A Si atom (in C7H9O2Si; bonded to 2 O and C, and to O of the surface) of the adsorbed product of the step O-SiPh(OMe)2* + H2O → O-SiPh(OH)(OMe)* + MeOH (earlier: SiPh(OMe)3 binds at O-H and loses OMe as MeOH) on a-SiO₂ with OH coverage of 4.1 nm⁻² (surface coverage 0.69 nm⁻²) was studied in r²SCAN ΔSCF on r²SCAN+rVV10 geometries (remark: not checked against measurements; one small patch, and a learned potential made the glass; the surface is metastable, as it has a lower form; the product may have lower forms), where its core-level Si 2p3/2 binding-energy shift (relative to Si bonded to 3 O and C in gaseous SiPh(OMe)3) equals 0.88 eV, its initial-state part of the Si 2p3/2 shift (relative to Si bonded to 3 O and C in gaseous SiPh(OMe)3) equals 1.40 eV and its final-state (screening) part of the Si 2p3/2 shift (relative to Si bonded to 3 O and C in gaseous SiPh(OMe)3) equals -0.52 eV.
A Si atom (bonded to 3 C and Cl) of intact adsorbed SiMe3Cl on Ir(111) slab with a p(2×2) array of O adatoms in threefold fcc positions (¼ monolayer) (surface coverage 0.98 nm⁻²) was studied in RPBE ΔSCF on r²SCAN+rVV10 geometries (remark: not checked against measurements; at best metastable, as a reacted form is lower), where its core-level Si 2p3/2 binding-energy shift (relative to Si bonded to 3 C and Cl in gaseous SiMe3Cl, after adding the adsorbate-free surface's work function) equals -0.44 eV.
Within PBEsol ΔSCF on r²SCAN+rVV10 geometries, a Si atom (in SiH2; bonded to 2 H, and to 4 Cu of the surface) of reacted SiH4 (split into SiH2 (on Cu) and 2 × H (on Cu)) on clean Cu(100) surface (surface coverage 0.99 nm⁻²) (remark: not checked against measurements; other products may be lower) is found to have a core-level Si 2p3/2 binding-energy shift (relative to Si bonded to 4 H in gaseous SiH4, after adding the adsorbate-free surface's work function) of -2.31 eV.
Within RPBE ΔSCF on r²SCAN+rVV10 geometries, a Si atom (bonded to 2 H and I, and to Si of the surface) of intact adsorbed SiH2I2 on bare NiSi(010), in the setting Pnma, whose b is the shortest axis (coverage 0.89 per nm²) (remark: not checked against measurements; the thin slab distorts; the surface is metastable, as it has a lower form; partly dissociated, with a bond stretched by over 18%; at best metastable, as a reacted form is lower) is found to have a core-level Si 2p3/2 binding-energy shift (relative to Si bonded to 2 H and 2 I in gaseous SiH2I2, after adding the adsorbate-free surface's work function) of -2.90 eV.
Within HSE06 ΔSCF on r²SCAN+rVV10 geometries, a Si atom (in C3H9Si; bonded to 3 C, and to N of the surface) of the adsorbed product of the step N-H* + SiMe3(NMe2) → N-SiMe3* + HNMe2 on Si(100)-(2×1) with every dimer capped by one NH₂ and one H, the NH₂ groups aligned on one side of the row (surface coverage 0.85 nm⁻²) (remark: not checked against measurements; the product may have lower forms) is found to have a core-level Si 2p3/2 binding-energy shift (relative to Si bonded to N and 3 C in gaseous SiMe3(NMe2)) of -1.06 eV.
Within RPBE ΔSCF on r²SCAN+rVV10 geometries, a Si atom (in H4NSi3; bonded to H and N, and to 2 Ru and Al of the surface) of reacted trisilylamine (split into H4NSi3 (on Al and Ru) and 5 × H (on Ru)) on bare RuAl(110) (coverage 1.00 per nm²) (remark: not checked against measurements; other products may be lower) is found to have a core-level Si 2p3/2 binding-energy shift (relative to Si bonded to 3 H and N in gaseous SiH3(NSi2H6), after adding the adsorbate-free surface's work function) of -3.14 eV.
A Si atom (bonded to N and 3 C) of intact adsorbed trimethyl(pyrrolidino)silane on a-Al₂O₃ with OH coverage of 7.2 nm⁻² (surface coverage 0.90 nm⁻²) was studied in r²SCAN ΔSCF on r²SCAN+rVV10 geometries (remark: not checked against measurements; one small patch, and a learned potential made the glass; the surface is metastable, as it has a lower form; a bond of the surface opens), where its core-level Si 2p3/2 binding-energy shift (relative to Si bonded to N and 3 C in gaseous SiMe3(NC4H8)) equals 0.73 eV, its initial-state part of the Si 2p3/2 shift (relative to Si bonded to N and 3 C in gaseous SiMe3(NC4H8)) equals 1.56 eV and its final-state (screening) part of the Si 2p3/2 shift (relative to Si bonded to N and 3 C in gaseous SiMe3(NC4H8)) equals -0.83 eV.
Within HSE06 ΔSCF on r²SCAN+rVV10 geometries, a Si atom (in C3H9Si; bonded to 3 C, and to O of the surface) of reacted SiMe3Cl (split into C3H9Si (on O) and Cl (on Hf)) on F-terminated monoclinic HfO₂(001) (7.6 bridging F/nm²) (surface coverage 0.95 nm⁻²) (remark: not checked against measurements; one of several forms of this termination; the surface is metastable, as it has a lower form; other products may be lower) is found to have a core-level Si 2p3/2 binding-energy shift (relative to Si bonded to 3 C and Cl in gaseous SiMe3Cl) of -0.49 eV.
Within HSE06 ΔSCF on r²SCAN+rVV10 geometries, a Si atom (in Cl4Si2; bonded to Cl and Si, and to 2 N of the surface) of the adsorbed product of the step N-H* + N-Si(SiCl3)Cl2* → (N)2Si(SiCl3)Cl* + HCl (earlier: Si2Cl6 binds at N-H and loses Cl as HCl; SiCl3 = trichlorosilyl) on β-Si3N4(0001) with 6.0 NH2 and 6.0 NH per nm² (coverage 0.67 per nm²) (remark: not checked against measurements; the product may have lower forms) is found to have a core-level Si 2p3/2 binding-energy shift (relative to Si bonded to 3 Cl and Si in gaseous Si2Cl6) of -4.24 eV.
A Si atom (bonded to 2 H and 2 I, and to O of the surface) of intact adsorbed SiH2I2 on Ru(0001), with a quarter layer of O in hcp hollows (2×2) (coverage 0.99 per nm²) was studied in r²SCAN ΔSCF on r²SCAN+rVV10 geometries (remark: not checked against measurements; at best metastable, as a reacted form is lower), where its core-level Si 2p3/2 binding-energy shift (relative to Si bonded to 2 H and 2 I in gaseous SiH2I2, after adding the adsorbate-free surface's work function) equals -2.24 eV, its initial-state part of the Si 2p3/2 shift (relative to Si bonded to 2 H and 2 I in gaseous SiH2I2, after adding the adsorbate-free surface's work function) equals 0.04 eV and its final-state (screening) part of the Si 2p3/2 shift (relative to Si bonded to 2 H and 2 I in gaseous SiH2I2, after adding the adsorbate-free surface's work function) equals -2.28 eV.
Within PBEsol ΔSCF on r²SCAN+rVV10 geometries, a Si atom (in Cl2HSi; bonded to H and 2 Cl, and to Ni of the surface) of reacted SiHCl3 (split into Cl2HSi (on Ni) and Cl (on Al and Ni)) on clean (110)-oriented NiAl surface (surface coverage 1.08 nm⁻²) (remark: not checked against measurements; other products may be lower) is found to have a core-level Si 2p3/2 binding-energy shift (relative to Si bonded to H and 3 Cl in gaseous SiHCl3, after adding the adsorbate-free surface's work function) of -3.58 eV.
A Si atom (bonded to 2 H and 2 N, and to Co of the surface) of intact adsorbed SiH2(NEt2)2 on uncovered (111) face of CoSi₂ with a terminal silicon–cobalt–silicon trilayer (surface coverage 0.91 nm⁻²) was studied in RPBE ΔSCF on r²SCAN+rVV10 geometries (remark: not checked against measurements; partly dissociated, with a bond stretched by over 18%; at best metastable, as a reacted form is lower), where its core-level Si 2p3/2 binding-energy shift (relative to Si bonded to 2 H and 2 N in gaseous SiH2(NEt2)2, after adding the adsorbate-free surface's work function) equals -1.06 eV.
A Si atom (in C6H15O3Si; bonded to 3 O, and to O of the surface) of the adsorbed product of the step O-H* + Si(OEt)4 → O-Si(OEt)3* + EtOH on a-InGaZnO₄ with OH coverage of 6.9 nm⁻² (surface coverage 0.86 nm⁻²) was studied in PBEsol ΔSCF on r²SCAN+rVV10 geometries (remark: not checked against measurements; one small patch, and a learned potential made the glass; the surface is metastable, as it has a lower form; the product may have lower forms), where its core-level Si 2p3/2 binding-energy shift (relative to Si bonded to 4 O in gaseous Si(OEt)4) equals -0.73 eV.
Within r²SCAN ΔSCF on r²SCAN+rVV10 geometries, a Si atom (in C2H6Si; bonded to 2 C, and to 3 Mo of the surface) of the adsorbed product of the step SiMe3* → SiMe2* + Me* (earlier: SiMe3(NMe2) dissociates at its bond to NMe2) on bare Mo(110) (coverage 0.89 per nm²) (remark: not checked against measurements; the product may have lower forms) is found to have a core-level Si 2p3/2 binding-energy shift (relative to Si bonded to N and 3 C in gaseous SiMe3(NMe2), after adding the adsorbate-free surface's work function) of -2.00 eV, an initial-state part of the Si 2p3/2 shift (relative to Si bonded to N and 3 C in gaseous SiMe3(NMe2), after adding the adsorbate-free surface's work function) of 1.31 eV and a final-state (screening) part of the Si 2p3/2 shift (relative to Si bonded to N and 3 C in gaseous SiMe3(NMe2), after adding the adsorbate-free surface's work function) of -3.31 eV.
Within PBEsol ΔSCF on r²SCAN+rVV10 geometries, a Si atom (in C3H9Si; bonded to 3 C, and to O of the surface) of the adsorbed product of the step O-H* + SiMe3(NMe2) → O-SiMe3* + HNMe2 on hydroxylated hexagonal La₂O₃(0001) with a surface OH concentration of 10.0 × 10¹⁴ cm⁻² (surface coverage 0.83 nm⁻²) (remark: not checked against measurements; one of several forms of this termination; the surface is metastable, as it has a lower form; the product may have lower forms; a little less sure, as it converged slowly) is found to have a core-level Si 2p3/2 binding-energy shift (relative to Si bonded to N and 3 C in gaseous SiMe3(NMe2)) of -1.43 eV.